Within GGA-PBEsol, ZnHgCd2Te4 (C2) is found to have a mixing energy relative to ZnCdTe2 and HgCdTe2 in the I-42d structure of 2.022 meV per atom.